{"compound": "thermally activated (plasma-free) ALD of NiSi on NiSi(111) exposing both Ni and Si, half-cycles in the order Ni(CH2CHCH2)2, SiH4", "system": "doses: 10 Pa for 2 s then 100 Pa for 10 s, with 5 s purges", "method": "a mean-field microkinetic model on r²SCAN+rVV10//rev-vdW-DF2 (worse than guessing on published processes)", "remark": "this model missed its lab check; growth from the precursor alone may be false; the model has no sink for the precursor's carbon, so any that stays limits growth; no growth of NiSi, with solid C favoured; that may be false, as this functional puts deposition too far uphill; not yet steady", "net Ni growth per cycle (200 °C) [atoms/nm²]": 0.034, "net Si growth per cycle (200 °C) [atoms/nm²]": 0.021}
{"compound": "thermal ALD of Ni2Si on Ni-terminated δ-Ni2Si(100) (axes b < a < c) from Ni(tmeda)Cl2, then SiHCl3, then H2", "system": "doses: 10 Pa for 2 s then 100 Pa for 10 s then 100 Pa for 10 s, with 5 s purges, tmeda: tetramethylethylenediamine", "method": "a mean-field microkinetic model on RPBE//rev-vdW-DF2 (worse than guessing on published processes)", "remark": "this model missed its lab check; growth from the precursor alone may be false; the model has no sink for the precursor's carbon, so any that stays limits growth; some by-products' volatility is assumed; the precursor may be bound too weakly, as this method favours another spin; etching; that may be false, as this functional puts deposition too far uphill; the amount may depend on the film's assumed reach; etching may be this functional's error", "net Ni growth per cycle (400 °C) [atoms/nm²]": -9.2, "net Si growth per cycle (400 °C) [atoms/nm²]": -4.6}
{"compound": "NiSi2 thermal ALD (substrate: Si-terminated NiSi2(111), first pulse: Ni(tmeda)Cl2, second pulse: SiH3N(CH3)2)", "system": "doses: 10 Pa for 2 s then 100 Pa for 10 s, with 5 s purges, tmeda: tetramethylethylenediamine", "method": "a mean-field microkinetic model on r²SCAN+rVV10//rev-vdW-DF2 (worse than guessing on published processes)", "remark": "this model missed its lab check; growth from the precursor alone may be false; the model has no sink for the precursor's carbon, so any that stays limits growth; some by-products' volatility is assumed; the precursor may be bound too weakly, as this method favours another spin; saturation is unsure, as dense layers rebuild the surface; no growth of NiSi2; that may be false, as this functional puts deposition too far uphill; not yet steady", "net Ni growth per cycle (100 °C) [atoms/nm²]": 0.0085, "net Si growth per cycle (100 °C) [atoms/nm²]": 0.024}